Calculated properties

Crystal  Case  Theory  Remark  Stable charge state q at E_F = E_V (4H-SiC) [e]  Lowest-formation-energy charge state at the 4H-SiC conduction band minimum [e]
carbon vacancy close to the interface between a SiO2 overlayer and 4H-SiC(1-100)  2.1 Å inside the 4H-SiC as measured from interface 2, site with 4 bonds to Si  DFT-HSE06  one site in one model; shallow levels aren't counted; the defect moves or rebonds away from this site  2  -2
interstitial H near the interface of Al2O3 on 4H-SiC(0001)  4.6 Å into the amorphous Al2O3 from interface 2, the C face, (000-1), of 4H-SiC against Al2O3, bonded to 1 O at charge +1, bonded to 1 O at charge -1  DFT-HSE06  one site in one model; shallow levels aren't counted; includes a wider rearrangement of the stack; involves a charge that breaks a bond of the interface's own; the H stays a proton, with its electrons on the stack's own atoms; its depth differs with its charge  1  -1